Calculated properties

When Li6CdCl8 (space group Fm-3m) is calculated with PET-MAD-S 1.6 (machine-learned potential), the Voigt–Reuss–Hill shear modulus is 19.06 GPa, the isotropic Young's modulus in the Voigt–Reuss–Hill (VRH) scheme is 47.52 GPa, the elastic tensor component C11 is 51.78 GPa, the elastic tensor component C12 is 21.00 GPa, the elastic tensor component C44 is 21.99 GPa and the Voigt-Reuss-Hill Poisson ratio ν_VRH is 0.247.

When Cd₃In₂O₆ (space group R3m) is calculated with MACE-MPA-0 (machine-learned potential), the Voigt–Reuss–Hill shear modulus is 25.26 GPa, the isotropic Young's modulus in the Voigt–Reuss–Hill (VRH) scheme is 70.52 GPa, the elastic tensor component C11 is 150.4 GPa, the elastic tensor component C12 is 110.2 GPa, the elastic tensor component C13 is 80.68 GPa and the elastic tensor component C33 is 172.3 GPa.

When Ga₄N₃F₃ (space group C2) is calculated with PET-MAD-S 1.6 (machine-learned potential), the Voigt–Reuss–Hill shear modulus is 68.26 GPa, the isotropic Young's modulus in the Voigt–Reuss–Hill (VRH) scheme is 177.7 GPa, the Voigt-Reuss-Hill Poisson ratio ν_VRH is 0.301, the isotropic aggregate VP is 6.411 km/s, the transverse wave speed cT in a polycrystalline solid is 3.418 km/s and the θD^el is 515.3 K.

We ran SevenNet-l3i5 (machine-learned potential) on Ni₅Co₃Al₈ (space group Pmmm) and found that its Voigt–Reuss–Hill shear modulus is 52.68 GPa, its isotropic Young's modulus in the Voigt–Reuss–Hill (VRH) scheme is 142.8 GPa, its Voigt-Reuss-Hill Poisson ratio ν_VRH is 0.355, its isotropic aggregate VP is 6.278 km/s, its transverse wave speed cT in a polycrystalline solid is 2.974 km/s and its θD^el is 435.7 K.

When Ge₁₃C₃ (space group Cm) is calculated with GFN1-xTB (tight binding) (remark: doubtful: it relaxed to a cell whose proportions differ from the given one's by over 8%), the Voigt–Reuss–Hill shear modulus is 27.43 GPa and the isotropic Young's modulus in the Voigt–Reuss–Hill (VRH) scheme is 72.82 GPa.

When LiAg₇ (space group Fm-3m) is calculated with MACE-MPA-0 (machine-learned potential), the Voigt–Reuss–Hill shear modulus is 24.98 GPa, the isotropic Young's modulus in the Voigt–Reuss–Hill (VRH) scheme is 67.27 GPa, the elastic tensor component C11 is 89.39 GPa, the elastic tensor component C12 is 64.97 GPa and the elastic tensor component C44 is 40.18 GPa.

We ran r²SCAN on germanium selenide (space group Fm-3m) (on the lattice of SnSe) and found that its Voigt–Reuss–Hill shear modulus is 28.78 GPa, its isotropic Young's modulus in the Voigt–Reuss–Hill (VRH) scheme is 61.60 GPa, its elastic tensor component C11 is 63.99 GPa, its elastic tensor component C12 is 3.81 GPa and its elastic tensor component C44 is 27.95 GPa.

We ran PET-MAD-S 1.6 (machine-learned potential) on ScGaSb₂ (space group R-3m) and found that its Voigt–Reuss–Hill shear modulus is 25.21 GPa, its isotropic Young's modulus in the Voigt–Reuss–Hill (VRH) scheme is 66.79 GPa, its elastic tensor component C11 is 88.84 GPa, its elastic tensor component C12 is 43.94 GPa, its elastic tensor component C13 is 52.10 GPa and its elastic tensor component C33 is 99.48 GPa.